formula; system; functional; remark; reaction energy of ligand uptake [eV]
fluorinated monoclinic ZrO2(-111), with 18.0 F per nm²; "reaction Zr(OCH3)2* + F* + Si(CH3)3(OCH3)(g) → Zr(OCH3)3* + SiF(CH3)3(g) at a top Zr atom (originally bonded to 6 F; already out on the surface, 6.4 Å from its lattice site), in a rebuilt form of the surface, 1.33 nm² cell"; rev-vdW-DF2//r2SCAN+rVV10; "not checked against measurements; includes a rearrangement of the surface; the surface has many rebuilt forms, and lower ones may exist; the surface is metastable, as it has a lower form"; -0.29
GaF3(01-12) (6-fold coordinated site); reaction Ga* + F* + H(Me2amd)(g) → Ga(Me2amd)* + HF(g) (Me2amd = N,N'-dimethylacetamidinate) at a top Ga atom (originally bonded to 6 F), 2.01 nm² cell; rev-vdW-DF2//r2SCAN+rVV10; not checked against measurements; -1.42